* the gas-phase reaction AlMe2Cl + H2O → AlMeCl(OH) + CH4: transition-state theory on r²SCAN-D4//PBE0-D3(BJ) (remark: not checked against measurements; the reactants first form a complex; the barrier from the reactants' complex may be much higher) log10(k′/s⁻¹), with k′ the pseudo-first-order rate constant at 100 Pa co-reactant and 200 °C 5.5, log10(k′/s⁻¹), with k′ the pseudo-first-order rate constant at 100 Pa co-reactant and 300 °C 5.0, log10(k′/s⁻¹), with k′ the pseudo-first-order rate constant at 100 Pa co-reactant and 400 °C 4.6